Computed values

## bixbyite In₂O₃, Te_O, most stable configuration of each charge state
DD-r²SCAN results
remark: not checked against measurements
Ω_rel at q = 0: 25.8 Å^3
biaxial strain coefficient of the defect formation energy ((001) plane, tensile positive), lowest value over all orientations, charge state 0: -340 meV/%
maximum dE_f/dε over defect orientations for biaxial tensile strain in the (001) plane, charge state 0: -223 meV/%
lowest slope of formation energy vs. tensile strain among defect orientations, uniaxial stress along [110], charge 0: -184 meV/%
strain derivative of the defect formation energy for uniaxial stress along [110] (tensile strain positive), charge state 0, maximum over defect orientations: -42 meV/%

## m-HfO₂, Ti_Hf-Ca_Hf, charge -1, spin 1/2, about C1 symmetry, nucleus: O with 3 Hf at 2.05 to 2.13 Å, 2.73 Å from the atom with the most spin
DD-PBE0 on HSE06 geometries results
remark: this charge is never the stable one; the sign means little, as η is near 1
¹⁷O quadrupolar coupling constant C_Q: 0.68 MHz

## polar Pca2₁ Hf₀.₅Zr₀.₅O₂ with cation-site fractions of 3.12% Zn and 3.12% W, no applied stress, one quasirandom Hf₁₅Zr₁₅ZnWO₆₄ supercell, single-domain homogeneous reversal by way of the T phase (P4_2/nmc)
DFT (PBEsol) results
remark: the same calculation in r2SCAN+rVV10 missed its lab check; the tetragonal structure is no minimum here, so the path may pass by others; real films switch at far lower fields
intrinsic switching field from the maximum slope of the energy path, forward: 13.3 MV/cm
intrinsic coercive field from max. dE/dP along the path, backward switching: 12.5 MV/cm

## Fe substituting for Ti with an associated O vacancy at the (110) 180° domain wall in the tetragonal phase of PbTiO₃, in-plane lattice (a, b) clamped to SrTiO₃, charge +1, defect coordinates (0.5, 0.5, 0.5) and (0.5, 0.5, 0) referred to the non-polar parent unit cell, 1 defect / 91 Å² of wall
r²SCAN on r²SCAN+rVV10 geometries results
remark: not checked against measurements; the wall slides freely from some places; uncorrected for its images' field, which can attract the wall
defect–domain-wall binding energy (positive = attractive): 0.186 eV

## diamond-cubic Ge, N_Ge-Al_Ge, at the measured lattice, charge -1, spin 1/2, about Cs symmetry, nucleus: Ge with 4 Ge at 2.45 Å, 4.05 Å from the atom with the most spin, mean of 2 alike
PBEsol on HSE06 geometries results
remark: this charge is never the stable one; the isotropic part lacks core polarization
isotropic hyperfine coupling A_iso of the ⁷³Ge nucleus: -11.4 MHz
b(⁷³Ge) (hyperfine tensor with A∥ = a + 2b): -1.63 MHz

## α-cristobalite SiO2(101) with 4.9 single silanols per nm², etch step (*O)3SiCl + HCl(g) + H2O(g) → (*O)2SiCl2 + *OH + H2O(g) (HCl breaking the Si-O back bond, with H2O as the proton's relay), 1.63 nm² cell
r²SCAN+rVV10 results
Si-Cl distance at the transition state (a bond that the reaction forms): 2.16 Å
O-H distance at the TS (shorter of the two bonds formed): 0.97 Å
O···H distance in the TS, longer of the two bonds that form: 1.18 Å
chlorine–hydrogen separation in the transition state for the bond that breaks: 2.62 Å
oxygen–hydrogen separation in the transition state for the bond that breaks: 1.25 Å
silicon–oxygen separation in the transition state for the bond that breaks: 1.78 Å

## monoclinic O₂Zr [P2₁/c], Si_Zr-Si_Zr, +1 charge state, S = 1/2, symmetry close to C1
DD-PBE0 on HSE06 geometries results
net unpaired spin on all oxygen atoms combined: 1.02 electrons
net unpaired spin on all silicon atoms combined: 0.00 electrons
net unpaired spin on all zirconium atoms combined: -0.02 electrons

## gaseous Hf(GeH3)(NMe2)3, name: tris(dimethylamido)(germyl)hafnium
binary-encounter-Bethe (BEB) theory on Hartree-Fock orbitals with an ωB97M-V threshold results
remark: not checked against measurements
total electron-impact ionization cross section at 70 eV: 32.7 Å²
total electron-impact ionization cross section at 100 eV: 31.6 Å²
total electron-impact ionization cross section at 200 eV: 24.7 Å²
total electron-impact ionization cross section at 500 eV: 14.4 Å²
total electron-impact ionization cross section at 1000 eV: 8.69 Å²

## gas-phase ion-pair formation e⁻ + S(OEt)2 → S(OEt)⁻ + OEt⁺ (rearranged) + e⁻
PBE0-D3(BJ)//ωB97X-D3(BJ) results
remark: not checked against measurements
E_th (thermochemical, 0 K): 7.39 eV

## Sn(CH₃)₄ + BH₃ → SnH(CH₃)₃ + BH₂CH₃ (gas-phase ligand exchange)
transition-state theory with Eckart tunneling on r²SCAN-D4//ωB97X-D3(BJ) results
remark: not checked against measurements
log₁₀[k_∞(100 °C)/(cm³ molec⁻¹ s⁻¹)]: -14.1
log₁₀[k_∞(200 °C)/(cm³ molec⁻¹ s⁻¹)]: -13.8
log₁₀[k_∞(300 °C)/(cm³ molec⁻¹ s⁻¹)]: -13.5
log₁₀[k_∞(400 °C)/(cm³ molec⁻¹ s⁻¹)]: -13.3

## a free-standing (001) film of 6 cation layers cut from monoclinic (P21/c) Hf0.5Zr0.5O2, Hf and Zr in alternate planes, 2×1 cell, bare, doped with 2 La for Hf and 1 O vacancy per 53 Å² cell, dopants in the middle layers
r²SCAN on r²SCAN+rVV10 geometries results
remark: not checked against measurements; its sign can depend on which middle layer the dopants took
change with doping in E_vac(high) − E_vac(low), with high and low denoting the faces as ranked before doping: -0.24 eV

## gaseous InMe(SiMe3), name: methyl(trimethylsilyl)indium
binary-encounter-Bethe (BEB) theory on G0W0 levels//ωB97X-D3(BJ) results
remark: this method missed its lab check
peak value of the total electron ionisation cross-section Q_ion: 22.1 Å²

## wurtzite CdS (P6₃mc) containing 1.2×10²¹ cm⁻³ of In on the Cd site (6.25% substitution), ordered neutral dopants, r2SCAN+rVV10 lattice parameters of the pristine host, spin-orbit coupling neglected
LAK on r²SCAN geometries results
remark: not checked against measurements
Fermi energy measured from the bottom of the conduction band in the dopant-free host with as many added electrons and a uniform neutralizing background: 1.286 eV

## La atom dissolved interstitially in amorphous Nb₂O₅, q = +3, midgap Fermi level, mean over the most stable site in each supercell
HSE06 on r²SCAN geometries results
remark: not checked against measurements; a learned potential made the glass; the glass settled further in some cells
solution energy referenced to the isolated La atom: -13.16 eV

## rhombohedral BaO₃Ti, Ruᵢ
DD-RSH-CAM results
remark: a lower state may be missing; less sure for a partly filled d or f shell; this method missed its lab check
(+/0) level relative to the valence band maximum: 4.09 eV
(+/0) level's depth below the conduction band minimum: 1.10 eV

## the first transition state in the aqueous cleavage of the Sc-O bond of ScCl2(H2O)-OSc(OH)2(H2O) (a cluster model of Sc2O3) by HF, 3 further explicit waters, etchant at 1 mol/L, a path on which the metal first binds the new group; at this point: Sc-F forms
B3LYP-D4/C-PCM results
interatomic distance r(Sc-O) for the bond to the departing group: 2.083 Å
absolute value of the imaginary frequency: 121 cm^-1
length of the partially formed Sc-F bond: 2.829 Å
entering group–reaction centre–leaving group angle: 74 °

## Ir atom dissolved interstitially in amorphous La₂Hf₂O₇, q = +1, midgap Fermi level, mean over the most stable site in each supercell
r2SCAN meta-GGA results
remark: not checked against measurements; a learned potential made the glass
insertion energy relative to bulk Ir: 2.62 eV
solution energy referenced to the isolated Ir atom: -4.48 eV

## initially bare Ag(100), after adsorbing 0.8 F per nm², removal of one surface atom as Ag(g), 1.33 nm² cell
RPBE//r²SCAN+rVV10 results
remark: not checked against measurements; an upper bound
lowest-energy removal cost among the sites examined, any ligands taken off the surface: 2.19 eV

## Ruddlesden–Popper (RP) compound Ba₄Ti₃O₁₀, (001) growth plane, +2% equibiaxial strain, Fmm2, ideal Ruddlesden–Popper axes a ≤ b
r²SCAN+rVV10 results
remark: not checked against measurements
mean Ti polar displacement ⟨u_a⟩: 0.152 Å
mean polar displacement Δ_Ti along b: 0.152 Å
avg. Ti polar shift ∥ c: 0.000 Å
ionic contribution to the polarization based on formal charges: 23.6 μC/cm²

## amorphous In-Zn oxide (In:Zn = 2:1), O atom (bonded to 3 In and 1 Zn at 1.93 to 2.20 Å), defect-free, quenched sample 5
LAK on r²SCAN geometries results
remark: such values missed their lab check; a learned potential made the glass
nuclear quadrupole coupling constant C_Q of ¹⁷O: 0.92 MHz

## As dangling bond (backed by one Al, one Ga and one In) with added S near the interface of Al₂O₃ on As-terminated In₀.₅Ga₀.₅As(001), 0.8 Å into In₀.₅Ga₀.₅As from its As-terminated (001) underside, which forms interface 2 with Al₂O₃
HSE06 hybrid DFT results
remark: one site in one model; a lower structure may be missing; the passivant also bonds to other atoms; a nearby site is lower; a lower state of another sort isn't counted; this method missed its lab check
energy of the 0/-1 transition level relative to the valence-band edge of In₀.₅Ga₀.₅As: 0.13 eV

## amorphous oxide of In and Ga in the atomic ratio 3:1, O atom (bonded to 4 In; 4.00 Å from the defect) at an O vacancy (charge +2; the missing O was bonded to 3 In and 1 Ga; nearest metals In at 1.9 Å, In at 2.2 Å, Ga at 2.4 Å, In at 2.6 Å and In at 3.3 Å)
r2SCAN meta-GGA results
remark: not checked against measurements; a learned potential made the glass; without the cell's charged background, about 0.2 eV higher per unit of positive charge; with the core hole its sign may differ
initial-state ΔBE(O 1s) vs. the O mean in the defect-free film: 0.21 eV
initial-state ΔBE(O 1s) vs. the same atom without the defect: 0.51 eV

## second transition state in the aqueous cleavage of the Sn-O bond of Sn(OH)3-OSn(OH)3 (a cluster model of SnO2) by HO2⁻ (keeping its O-O bond), 3 further explicit waters, etchant at 1 mol/L, a path on which the metal first binds the new group; at this point: H transfer
ωB97M-V/SMD//B3LYP-D4 results
Wiberg bond order (WBO) of the tin–oxygen bond to the leaving group: 0.39
IAO charge on the central Sn atom: 1.93 e
IAO atomic charge on the departing O atom: -0.86 e

## (Zn, Mo) co-doped monoclinic ZrO₂ (P21/c) with 3.12% Zn and 3.12% Mo on the cation sites, stress-free, Zr₃₀ZnMoO₆₄ SQS supercell, one configuration
r²SCAN+rVV10 results
remark: not checked against measurements
energy above the polar orthorhombic phase (Pca2_1): -30.9 meV per formula unit

## amorphous In-Ga-Zn-O (In:Ga:Zn = 3:1:1), O atom (neighbours Zn at 1.84 Å (which has 3 O), Zn at 1.89 Å (4 O), In at 2.07 Å (5 O); 2.65 Å from the defect) at an O vacancy (charge 0; the missing O was bonded to 3 In and 1 Zn; nearest metals In at 1.8 Å, In at 2.1 Å, Zn at 2.4 Å, In at 2.4 Å and Ga at 2.9 Å), 1 eV broadening, energies calibrated against the measured ZnO peak
r²SCAN with half a core hole results
remark: such values missed their lab check; a learned potential made the glass
leading-edge position of the O K-edge XAS at σ_abs = 0.25 Mb: 531.37 eV
centre of gravity of the oxygen K-edge X-ray absorption spectrum over 528–548 eV: 538.73 eV
1st peak energy in O K-XANES (of 4 peaks): 535.6 eV
O K-edge XAS peak position (peak 2 of 4): 540.2 eV
energy of the 3rd of 4 peaks in the O K-edge XAS spectrum: 542.6 eV
oxygen K-edge absorption peak energy (4th of 4 peaks): 546.4 eV

## transition state of the gas-phase silylation MgCp2 + SiH4 → Mg(SiH3)Cp + CpH, singlet-state reaction
ωB97X-D3(BJ) results
r(Mg–C) for the bond being broken: 2.40 Å
bond order (Mayer) of the Mg–C bond undergoing cleavage: 0.77
r(H–Si) for the bond being broken: 1.90 Å
bond order (Mayer) of the H–Si bond undergoing cleavage: 0.48
r_Mg–Si (forming bond): 2.68 Å
Mayer bond index for the forming Mg-Si bond: 0.43

## C [Fd3̄m], Mg_C-Be_C, charge -1, spin 1/2, about Cs symmetry, nucleus: Mg with 1 Be at 1.91 Å and 8 C at 1.94 to 2.57 Å, part of the defect, 2.01 Å from the atom with the most spin
DD-PBE0 on HSE06 geometries results
²⁵Mg nuclear quadrupole coupling constant: 17.2 MHz
atomic spin population (Voronoi partitioning): 0.049 electrons

## decomposition of surface-bound HCOOH to surface-bound COOH and H on Ru(101̄5) with 8.9 coadsorbed O atoms per nm², slab cell with a surface area of 1.35 nm²
rev-vdW-DF2 results
remark: the layer rearranges into a higher form than its reference, and a lower one may exist; the search may have missed a lower arrangement of the layer
C-H bond length in the transition state (breaking bond): 1.40 Å
magnitude of the imaginary vibrational wavenumber at the saddle point, slab kept rigid: 263 cm^-1
Bader charge on the adsorbate in the transition state (net): -0.15 e
zero-point vibrational energy correction to the forward reaction barrier: -0.15 eV

## otherwise H-passivated Si(110) surface, reaction PH2* + H* → PH* + H2(g) (elimination from an adsorbed fragment; the group's H leaves with the other site's H) at two bonded surface atoms (Ge-PH2 and Ge-H), A_cell = 1.25 nm²
r²SCAN+rVV10 results
remark: not checked against measurements; the path's product lies well above the lowest
reaction energy ΔE with the products at infinite separation: 2.06 eV
surface reaction energy before desorption of the gaseous product: 2.02 eV
gaseous product desorption energy: 0.04 eV

## short-circuited metal-insulator-metal stack (metal: Au(111), insulator: wurtzite Ga₀.₆₇Sc₀.₃₃N(0001)), single-domain ordered-alloy slab with 8 cation planes, minority cations forming zigzag chains, fcc gold strained to fit the slab, atomically abrupt interfaces
r²SCAN+rVV10 results
remark: the same calculation in HSE06 missed its lab check
conduction-band offset from the electrode Fermi level (P away from the interface): 2.34 eV
electron barrier height for polarization directed toward the interface: 1.79 eV
hole Schottky barrier height with polarization pointing away from the interface: 1.11 eV
hole injection barrier at the electrode to which the polarization points: 1.66 eV

## originally bare (11̄02) face of alpha-Al₂O₃ after uptake of 12.3 HF molecules per square nanometer, 1.22 nm² slab cell
RPBE//r²SCAN+rVV10 results
remark: a rebuilt layer, which a real surface needn't reach
change in vacuum level on surface modification, aligned to the potential in the slab interior: 1.30 eV

## bulk Si (Fd-3m) containing Mn_Si defects at a site fraction of 1.56% (7.7×10²⁰ cm⁻³), ordered doping, neutral -43m-symmetry centers, lattice parameters constrained to undoped r2SCAN values, excluding spin-orbit coupling
LAK on r²SCAN geometries results
remark: not checked against measurements
rms electron–defect scattering matrix element of the dopant multiplied by supercell volume Ω, for q = 0.58 Å⁻¹ at 0.04 eV from the conduction band edge: 23 eV Å³